Simulation summary

F⁻-induced Si-O bond rupture with NH₄⁺ present in the Si(OSiH₃)₂F-OSiH₃ cluster model of SiO₂ in aqueous media, microsolvated by 3 additional H2O, c(preassociated etchant) = 1 mol/L, associative path / r²SCAN-D4/SMD//B3LYP-D4 (remark: this method missed its lab check) / ΔG(separated reactants → reactant complex) at 25 °C 14.8 kJ/mol / first transition-state free energy referenced to the reactants at infinite separation (silicon–fluorine bond formation, 25 °C) 24.8 kJ/mol / G_rel of the 1st intermediate (adduct, T = 25 °C, referenced to separated reactants) 4.0 kJ/mol / G(TS2) − ΣG(isolated reactants) for the Si–O bond-forming step at 25 °C 38.4 kJ/mol / Gibbs free energy of the second intermediate (adduct) relative to the separated reactants at 25 °C 29.3 kJ/mol / ΔG(TS3, 3 H transfers) vs. separated reactants at 25 °C 55.9 kJ/mol
oxidative attack of aqueous HO₂⁻ on the Ge–Si bond of the GeH(SiH₃)₂–SiH₃ cluster model of SiGe, 3 additional explicit water molecules, 1 M etchant, stepwise oxidation / ωB97M-V/SMD//B3LYP-D4 (remark: this method missed its lab check) / ΔG(separated reactants → reactant complex) at 25 °C 24.9 kJ/mol / first transition-state free energy referenced to the reactants at infinite separation (silicon–oxygen bond formation, 25 °C) 34.6 kJ/mol / free energy of INT1 (bond still intact) relative to isolated reactants at 25 °C 9.6 kJ/mol / free-energy change at 25 °C from the separated reactants to the second intermediate (in which the bond is broken and the site left vacant) 3.9 kJ/mol / Gibbs energy of the third transition state relative to the separated reactants (Ge-O forms and O-O breaks, 25 °C) 40.8 kJ/mol / free energy of the product complex with respect to the isolated reactants at 25 °C -404.1 kJ/mol
cleavage of the Ge–H bond in the GeH₂(SiH₃)–H cluster model of SiGe by HF₂⁻ in aqueous solution, 3 extra explicit H2O, [etchant] = 1 M, direct route, no adduct / PBE0-D3(BJ)/SMD//B3LYP-D4 (remark: this method missed its lab check) / ΔG(separated reactants → reactant complex) at 25 °C 28.1 kJ/mol / relative Gibbs free energy of the TS for Ge–F formation, Ge–H cleavage and H transfer at 25 °C (separated reactants = 0) 127.8 kJ/mol / free energy of the product complex with respect to the isolated reactants at 25 °C 35.3 kJ/mol
MoO₃ etching by aqueous HF₂⁻ plus NH₄⁺ (cluster MoO₂(OH)-OMoO₂OH, Mo-O bond broken), via initial addition of the incoming ligand to the metal, 1 M etchant as a preformed complex, 3 added explicit waters / r²SCAN-D4/SMD//B3LYP-D4 (remark: this method missed its lab check; includes the metal's uptake of water; the metal may hold too few waters; forms with a further bridge, which can be much lower, were left out) / ΔG(separated reactants → reactant complex) at 25 °C -22.7 kJ/mol / ΔG at 25 °C from the separated reactants to the first transition state (Mo–F bond formation with hydrogen transfer) -2.9 kJ/mol / ΔG(INT) relative to isolated reactants (bond unbroken, new metal-bound group other than H₂O, T = 25 °C) -25.8 kJ/mol / free energy of the product complex with respect to the isolated reactants at 25 °C -10.5 kJ/mol
splitting of the Si–N linkage of Si(OSiH₃)₂(NH₂)-NHSiH₃ (a molecular model of silicon oxynitride) by the HF₂⁻ anion in aqueous media, explicit solvation by 3 further H2O, 1 mol dm⁻³ etchant, by an associative mechanism / r²SCAN-D4/SMD//B3LYP-D4 (remark: this method missed its lab check) / ΔG(separated reactants → reactant complex) at 25 °C 25.1 kJ/mol / first transition-state free energy referenced to the reactants at infinite separation (silicon–fluorine bond formation, 25 °C) 32.9 kJ/mol / G_rel of the 1st intermediate (adduct, T = 25 °C, referenced to separated reactants) -31.0 kJ/mol / G(TS2) − ΣG(isolated reactants) for the Si–F bond-forming step at 25 °C 5.6 kJ/mol / Gibbs free energy of the second intermediate (adduct) relative to the separated reactants at 25 °C -30.0 kJ/mol / free energy of the third activated complex (H transfer) relative to the sum of the individual reactant free energies at 25 °C -11.5 kJ/mol
aqueous oxidation of the Si-H bond of Si(OSiH3)3-H (a cluster model of silicon's native oxide) by peracetic acid with HF, stepwise oxidation by 1 molar preassociated etchant with 3 added explicit waters / ωB97M-V/SMD//B3LYP-D4 (remark: this method missed its lab check) / ΔG(separated reactants → reactant complex) at 25 °C 32.5 kJ/mol / G(adduct intermediate) − G(separated reactants) at 25 °C 76.7 kJ/mol / Gibbs energy of the second transition state relative to the separated reactants (H-O forms, Si-H breaks, O-O breaks and 2 H transfers, 25 °C) 114.9 kJ/mol / free energy of the product complex with respect to the isolated reactants at 25 °C -425.7 kJ/mol
aqueous cleavage of the Si-O bond of Si(OSiH3)3-OH (a cluster model of SiO2) by OH⁻, explicit solvation by 3 further H2O, 1 mol dm⁻³ etchant, by an associative mechanism / ωB97M-V/SMD//B3LYP-D4 (remark: this method missed its lab check) / ΔG(separated reactants → reactant complex) at 25 °C -23.1 kJ/mol / Gibbs activation energy ΔG‡ of TS1 measured from the separate reactants (2 H transfers with formation of the Si-O bond, 25 °C) 48.3 kJ/mol / G(adduct intermediate) − G(separated reactants) at 25 °C -4.6 kJ/mol / G_rel of the second TS (Si–O bond rupture with 2 H transfers, 25 °C, isolated reactants = 0) 48.1 kJ/mol / free energy of the product complex with respect to the isolated reactants at 25 °C -24.4 kJ/mol
silicon oxidation by aqueous H₂O₂ in the cluster approximation (Si-Si bond of Si(SiH₃)F₂-SiH₃), 3 additional explicit water molecules, 1 M etchant, stepwise oxidation / DLPNO-CCSD(T)/CBS//B3LYP-D4 plus ωB97M-V/SMD solvation (remark: this method missed its lab check) / ΔG(separated reactants → reactant complex) at 25 °C 29.3 kJ/mol / ΔG at 25 °C from the separated reactants to the first transition state (Si–O bond formation with hydrogen transfer) 52.6 kJ/mol / G(adduct intermediate) − G(separated reactants) at 25 °C 50.4 kJ/mol / free energy of the second transition state (Si–O bond forming, Si–Si and O–O bonds breaking, hydrogen transfer) with respect to the isolated reactants at 25 °C 70.3 kJ/mol / free energy of the product complex with respect to the isolated reactants at 25 °C -531.7 kJ/mol
rupture of the Ge–H bond of the Ge model cluster GeH(GeH₃)₂–H by NH₃(aq), 3 extra explicit H2O, [etchant] = 1 M, direct route, no adduct / ωB97M-V/C-PCM//B3LYP-D4 (remark: this method missed its lab check) / ΔG(separated reactants → reactant complex) at 25 °C 41.5 kJ/mol / free energy at 25 °C of the bond-cleaved intermediate with a new group on the centre, relative to the isolated reactants 188.4 kJ/mol / G_rel of the 2nd TS (2 H transfers, T = 25 °C, zero at isolated reactants) 192.3 kJ/mol / free energy of the product complex with respect to the isolated reactants at 25 °C 62.4 kJ/mol
the aqueous cleavage of the Si-C bond of SiF3-CH3 (a cluster model of a low-k organosilicate) by HF2⁻, no further explicit waters, etchant at 1 mol/L, associative path / PBE0-D3(BJ)/SMD//B3LYP-D4 (remark: this method missed its lab check; with so few waters the separated reactants lie too high, so the etchant seems too reactive) / ΔG(separated reactants → reactant complex) at 25 °C 28.4 kJ/mol / G(adduct intermediate) − G(separated reactants) at 25 °C -1.7 kJ/mol / Gibbs energy of the second transition state relative to the separated reactants (Si-F forms, Si-C breaks and H transfer, 25 °C) 109.9 kJ/mol / free energy of the product complex with respect to the isolated reactants at 25 °C -117.0 kJ/mol
cleavage of the Si–H bond in the Si(GeH₃)(SiH₃)(OH)–H cluster model of SiGe by OH⁻ in aqueous solution, explicit solvation by 3 further H2O, 1 mol dm⁻³ etchant, by an associative mechanism / ωB97M-V/SMD//B3LYP-D4 (remark: this method missed its lab check) / ΔG(separated reactants → reactant complex) at 25 °C -13.6 kJ/mol / ΔG at 25 °C from the separated reactants to the first transition state (Si–O bond formation with hydrogen transfer) 34.8 kJ/mol / G(adduct intermediate) − G(separated reactants) at 25 °C -1.3 kJ/mol / ΔG(TS2) vs. separated reactants (Si-H breaks, 2 H transfers, 25 °C) 36.9 kJ/mol / free energy of the product complex with respect to the isolated reactants at 25 °C -86.0 kJ/mol
the aqueous cleavage of the Si-O bond of Si(OH)2F-OSiH3 (a cluster model of SiO2) by water, 3 further explicit waters, in pure water, associative path / ωB97M-V/SMD//B3LYP-D4 (remark: this method missed its lab check) / ΔG(separated reactants → reactant complex) at 25 °C 9.4 kJ/mol / first transition-state free energy referenced to the reactants at infinite separation (silicon–oxygen bond formation, 25 °C) 33.7 kJ/mol / G_rel of the 1st intermediate (adduct, T = 25 °C, referenced to separated reactants) 26.2 kJ/mol / Gibbs free energy of the second intermediate (adduct) relative to the separated reactants at 25 °C 47.5 kJ/mol / free energy of the third activated complex (H transfer) relative to the sum of the individual reactant free energies at 25 °C 50.0 kJ/mol / relative Gibbs energy of intermediate 3 (adduct, 25 °C, separated reactants = 0) 49.7 kJ/mol